Simulation summary

| Compound | Space group | Case | Method | Remark | Change in harmonic wavenumber when the defect's silicon-28 atom is replaced by silicon-30 [cm-1] |
|---|---|---|---|---|---|
| wurtzite GaN | P63mc | Si on Ga's site next to a vacancy of Ga, charge 0, C1 symmetry, local vibrational mode: the 6th highest of 7, in a phonon gap | r²SCAN | its lab check passed, but had no case like this; the ground state's spin is unsure | -6.3 |